Compound  Symmetry  System  Method  Remark  Formation energy E_f [eV]
Ca2RhIn8  P4/mmm  neutral In vacancy (site 3 of 3), 33-atom cell, from the pure elements  DFT (r2SCAN)  doubtful  1.09
trigonal Mo4SSe5Te2  P3m1  neutral molybdenum vacancy defect (Vac(Mo)) (site 3 of 4), 36-atom cell, μ_i = μ_i(pure element)  rev-vdW-DF2  doubtful  5.19
Au12CuIn3  Amm2  neutral Au vacancy (site 1 of 7), 32-atom cell, from the pure elements  hybrid DFT (HSE06)  doubtful: it includes the strain energy of another functional's geometry  0.61
hexagonal intermetallic BaPtZn  P63/mmc  neutral zinc vacancy defect (Vac(Zn)), 24-atom cell, μ_i = μ_i(pure element)  PET-OMAD-S (machine-learned potential)  -  1.13